DFT results

Q: What does r2SCAN meta-GGA give for ordered YIn$_{0.5}$Al$_{0.5}$ in Amm2, orthorhombic?
A: The ε$_1$ at 633 nm is -2.0 and the optical dielectric constant (imaginary part, 633 nm) is 13.